Calculated properties

At the DFT (PBE) level, MoSi2-type Hf2Cu [I4/mmm] shows a bulk modulus of 120 GPa. At the DFT (PBE) level, orthorhombic NbNiAs (niobium nickel arsenide) [Pnma] shows a bulk modulus of 189 GPa. At the DFT (r2SCAN) level, tetragonal PdPt3S4 (palladium platinum sulfide) [P42/m] shows a bulk modulus of 155 GPa. According to DFT (r2SCAN), monoclinic Co3CrO5(OH)3 [Pm] has a bulk modulus of 220 GPa. According to r2SCAN+U, La2CoTiO6 [C2/m] has a bulk modulus of 166 GPa. At the r2SCAN+rVV10 level, Cs2NaSbF6 [P4/nmm] shows a bulk modulus of 28 GPa. According to DFT (r2SCAN), monoclinic intermetallic PtAu7In2 [C2/m] (treated as non-magnetic) has a bulk modulus of 136 GPa. According to DFT (PBE), orthorhombic RuBeSi (ruthenium beryllium silicide) [Fdd2] has a bulk modulus of 217 GPa.